{"compound": "InGa2AlO6", "space_group": "R3", "method": "SevenNet-0 (machine-learned potential)", "cell volume per atom [Å^3/atom]": 10.4}
{"compound": "hexagonal Pt2Mn3W3", "space_group": "P-6m2, no. 187", "system": "-1.5% biaxial strain in the (11-20) plane", "method": "DFT-PBE", "cell volume per atom [Å^3/atom]": 13.9}